{"compound": "gaseous Ni(OMe)", "system": "name: methoxonickel", "method": "binary-encounter-Bethe (BEB) theory on Hartree-Fock orbitals with an ωB97M-V threshold", "remark": "not checked against measurements; Hartree-Fock's electronic state may differ from DFT's", "total electron-impact ionization cross section at 8 eV [Å²]": 0.00176, "total electron-impact ionization cross section at 10 eV [Å²]": 0.346, "total electron-impact ionization cross section at 12 eV [Å²]": 0.793, "total electron-impact ionization cross section at 15 eV [Å²]": 1.59, "total electron-impact ionization cross section at 20 eV [Å²]": 3.02, "total electron-impact ionization cross section at 30 eV [Å²]": 5.18}
{"compound": "gaseous CuCp(CNMe)", "system": "name: (cyclopentadienyl)(methyl isocyanide)copper", "method": "binary-encounter-Bethe (BEB) theory on Hartree-Fock orbitals with an ωB97M-V threshold", "remark": "not checked against measurements; Hartree-Fock's electronic state may differ from DFT's", "total electron-impact ionization cross section at 8 eV [Å²]": 0.431, "total electron-impact ionization cross section at 10 eV [Å²]": 1.41, "total electron-impact ionization cross section at 12 eV [Å²]": 2.26, "total electron-impact ionization cross section at 15 eV [Å²]": 3.84, "total electron-impact ionization cross section at 20 eV [Å²]": 7.15, "total electron-impact ionization cross section at 30 eV [Å²]": 12.7}
{"compound": "gaseous HfMe(NMe2)2", "system": "name: bis(dimethylamido)(methyl)hafnium", "method": "binary-encounter-Bethe (BEB) theory on Hartree-Fock orbitals with an ωB97M-V threshold", "remark": "not checked against measurements; Hartree-Fock's electronic state may differ from DFT's", "total electron-impact ionization cross section at 8 eV [Å²]": 0.678, "total electron-impact ionization cross section at 10 eV [Å²]": 1.37, "total electron-impact ionization cross section at 12 eV [Å²]": 2.54, "total electron-impact ionization cross section at 15 eV [Å²]": 4.72, "total electron-impact ionization cross section at 20 eV [Å²]": 9.64, "total electron-impact ionization cross section at 30 eV [Å²]": 16.7}
{"compound": "gaseous MoCpMe(CO)3", "system": "name: tricarbonyl(cyclopentadienyl)(methyl)molybdenum", "method": "binary-encounter-Bethe (BEB) theory on Hartree-Fock orbitals with an ωB97M-V threshold", "remark": "not checked against measurements; Hartree-Fock's electronic state may differ from DFT's", "total electron-impact ionization cross section at 8 eV [Å²]": 0.0659, "total electron-impact ionization cross section at 10 eV [Å²]": 0.654, "total electron-impact ionization cross section at 12 eV [Å²]": 2.00, "total electron-impact ionization cross section at 15 eV [Å²]": 4.00, "total electron-impact ionization cross section at 20 eV [Å²]": 8.60, "total electron-impact ionization cross section at 30 eV [Å²]": 16.6}
{"compound": "gaseous AlH(NHtBu)", "system": "name: (tert-butylamido)hydridoaluminium", "method": "binary-encounter-Bethe (BEB) theory on Hartree-Fock orbitals with an ωB97M-V threshold", "remark": "not checked against measurements", "total electron-impact ionization cross section at 8 eV [Å²]": 0.183, "total electron-impact ionization cross section at 10 eV [Å²]": 0.670, "total electron-impact ionization cross section at 12 eV [Å²]": 1.32, "total electron-impact ionization cross section at 15 eV [Å²]": 2.85, "total electron-impact ionization cross section at 20 eV [Å²]": 6.49, "total electron-impact ionization cross section at 30 eV [Å²]": 11.6}
{"compound": "gaseous VCl", "system": "name: vanadium monochloride", "method": "binary-encounter-Bethe (BEB) theory on Hartree-Fock orbitals with an ωB97M-V threshold", "remark": "not checked against measurements; its ionization threshold is unsure; Hartree-Fock's electronic state may differ from DFT's", "total electron-impact ionization cross section at 8 eV [Å²]": 0.113, "total electron-impact ionization cross section at 10 eV [Å²]": 0.549, "total electron-impact ionization cross section at 12 eV [Å²]": 1.07, "total electron-impact ionization cross section at 15 eV [Å²]": 2.34, "total electron-impact ionization cross section at 20 eV [Å²]": 4.14, "total electron-impact ionization cross section at 30 eV [Å²]": 6.08}
{"compound": "gaseous Nb(NMe2)", "system": "name: (dimethylamido)niobium", "method": "binary-encounter-Bethe (BEB) theory on Hartree-Fock orbitals with an ωB97M-V threshold", "remark": "not checked against measurements; Hartree-Fock's electronic state may differ from DFT's", "total electron-impact ionization cross section at 8 eV [Å²]": 0.702, "total electron-impact ionization cross section at 10 eV [Å²]": 1.86, "total electron-impact ionization cross section at 12 eV [Å²]": 3.10, "total electron-impact ionization cross section at 15 eV [Å²]": 4.84, "total electron-impact ionization cross section at 20 eV [Å²]": 7.69, "total electron-impact ionization cross section at 30 eV [Å²]": 11.3}
{"compound": "gaseous AlMe(nBu)", "system": "name: butyl(methyl)aluminium", "method": "binary-encounter-Bethe (BEB) theory on Hartree-Fock orbitals with an ωB97M-V threshold", "remark": "not checked against measurements", "total electron-impact ionization cross section at 8 eV [Å²]": 0.439, "total electron-impact ionization cross section at 10 eV [Å²]": 0.975, "total electron-impact ionization cross section at 12 eV [Å²]": 1.63, "total electron-impact ionization cross section at 15 eV [Å²]": 3.29, "total electron-impact ionization cross section at 20 eV [Å²]": 7.21, "total electron-impact ionization cross section at 30 eV [Å²]": 12.6}
{"compound": "gaseous GeMe(OMe)2", "system": "name: dimethoxo(methyl)germanium", "method": "binary-encounter-Bethe (BEB) theory on Hartree-Fock orbitals with an ωB97M-V threshold", "remark": "not checked against measurements", "total electron-impact ionization cross section at 8 eV [Å²]": 0.0167, "total electron-impact ionization cross section at 10 eV [Å²]": 0.270, "total electron-impact ionization cross section at 12 eV [Å²]": 0.538, "total electron-impact ionization cross section at 15 eV [Å²]": 1.59, "total electron-impact ionization cross section at 20 eV [Å²]": 4.45, "total electron-impact ionization cross section at 30 eV [Å²]": 9.13}
{"compound": "gaseous VO", "system": "name: vanadium monoxide", "method": "binary-encounter-Bethe (BEB) theory on Hartree-Fock orbitals with an ωB97M-V threshold", "remark": "not checked against measurements; Hartree-Fock's electronic state may differ from DFT's", "total electron-impact ionization cross section at 8 eV [Å²]": 0.178, "total electron-impact ionization cross section at 10 eV [Å²]": 0.645, "total electron-impact ionization cross section at 12 eV [Å²]": 1.02, "total electron-impact ionization cross section at 15 eV [Å²]": 1.71, "total electron-impact ionization cross section at 20 eV [Å²]": 2.84, "total electron-impact ionization cross section at 30 eV [Å²]": 4.13}
{"compound": "gaseous Ni(CO)3(CNMe)", "system": "name: tricarbonyl(methyl isocyanide)nickel", "method": "binary-encounter-Bethe (BEB) theory on Hartree-Fock orbitals with an ωB97M-V threshold", "remark": "not checked against measurements; its ionization threshold is unsure; Hartree-Fock's electronic state may differ from DFT's", "total electron-impact ionization cross section at 8 eV [Å²]": 0.0403, "total electron-impact ionization cross section at 10 eV [Å²]": 0.227, "total electron-impact ionization cross section at 12 eV [Å²]": 0.560, "total electron-impact ionization cross section at 15 eV [Å²]": 1.25, "total electron-impact ionization cross section at 20 eV [Å²]": 3.47, "total electron-impact ionization cross section at 30 eV [Å²]": 8.51}
{"compound": "gaseous Co(CO)2(NO)(N2)", "system": "name: dicarbonyl(dinitrogen)(nitrosyl)cobalt", "method": "binary-encounter-Bethe (BEB) theory on Hartree-Fock orbitals with an ωB97M-V threshold", "remark": "not checked against measurements; its ionization threshold is unsure; Hartree-Fock's electronic state may differ from DFT's; spin-contaminated", "total electron-impact ionization cross section at 8 eV [Å²]": 0.00886, "total electron-impact ionization cross section at 10 eV [Å²]": 0.222, "total electron-impact ionization cross section at 12 eV [Å²]": 0.549, "total electron-impact ionization cross section at 15 eV [Å²]": 1.06, "total electron-impact ionization cross section at 20 eV [Å²]": 2.40, "total electron-impact ionization cross section at 30 eV [Å²]": 6.15}
{"compound": "gaseous Al(NMe2)3", "system": "name: tris(dimethylamido)aluminium", "method": "binary-encounter-Bethe (BEB) theory on Hartree-Fock orbitals with an ωB97M-V threshold", "remark": "not checked against measurements", "total electron-impact ionization cross section at 8 eV [Å²]": 0.0306, "total electron-impact ionization cross section at 10 eV [Å²]": 0.887, "total electron-impact ionization cross section at 12 eV [Å²]": 1.92, "total electron-impact ionization cross section at 15 eV [Å²]": 4.01, "total electron-impact ionization cross section at 20 eV [Å²]": 9.46, "total electron-impact ionization cross section at 30 eV [Å²]": 17.8}
{"compound": "gaseous Ti(C5Me5)", "system": "name: (pentamethylcyclopentadienyl)titanium", "method": "binary-encounter-Bethe (BEB) theory on Hartree-Fock orbitals with an ωB97M-V threshold", "remark": "not checked against measurements; Hartree-Fock's electronic state may differ from DFT's; a ground state's spin is unsure", "total electron-impact ionization cross section at 8 eV [Å²]": 1.85, "total electron-impact ionization cross section at 10 eV [Å²]": 3.44, "total electron-impact ionization cross section at 12 eV [Å²]": 4.93, "total electron-impact ionization cross section at 15 eV [Å²]": 7.20, "total electron-impact ionization cross section at 20 eV [Å²]": 12.8, "total electron-impact ionization cross section at 30 eV [Å²]": 20.8}
{"compound": "gaseous Cu(acac)(SMe2)", "system": "name: (acetylacetonato)(dimethyl sulfide)copper", "method": "binary-encounter-Bethe (BEB) theory on Hartree-Fock orbitals with an ωB97M-V threshold", "remark": "not checked against measurements; its ionization threshold is unsure; Hartree-Fock's electronic state may differ from DFT's", "total electron-impact ionization cross section at 8 eV [Å²]": 0.174, "total electron-impact ionization cross section at 10 eV [Å²]": 0.697, "total electron-impact ionization cross section at 12 eV [Å²]": 1.40, "total electron-impact ionization cross section at 15 eV [Å²]": 2.97, "total electron-impact ionization cross section at 20 eV [Å²]": 7.50, "total electron-impact ionization cross section at 30 eV [Å²]": 15.1}
{"compound": "gaseous ZnCl(iPr-amd)", "system": "name: chloro(N,N'-diisopropylacetamidinato)zinc", "method": "binary-encounter-Bethe (BEB) theory on Hartree-Fock orbitals with an ωB97M-V threshold", "remark": "not checked against measurements", "total electron-impact ionization cross section at 8 eV [Å²]": 0.0320, "total electron-impact ionization cross section at 10 eV [Å²]": 0.405, "total electron-impact ionization cross section at 12 eV [Å²]": 0.944, "total electron-impact ionization cross section at 15 eV [Å²]": 3.24, "total electron-impact ionization cross section at 20 eV [Å²]": 9.23, "total electron-impact ionization cross section at 30 eV [Å²]": 18.5}